NiCoGeSi in Pm by PBEsol → minimum first-shell distance around Ge 2.287 Å, maximum distance from Ge to its first-shell neighbors 2.629 Å